Computed values

Calculations on In3VO6 (R-3) with DFT (r2SCAN) (remark: the magnetic order is undecided) yield a largest atomic magnetic moment of 1.53 μB, a μ_0M_s of 0.00 T and an energy of the lowest non-ferromagnetic order relative to the ferromagnetic state of 0.0 meV per magnetic atom.

With DFT (r2SCAN), we obtain for GeTi3 (#63) (remark: the magnetic order is undecided) a largest atomic magnetic moment of 0.76 μB, a μ_0M_s of 0.00 T, an absolute value of the spin polarization at E_F of 0.00 % and an energy of the lowest non-ferromagnetic order relative to the ferromagnetic state of -1 meV per magnetic atom.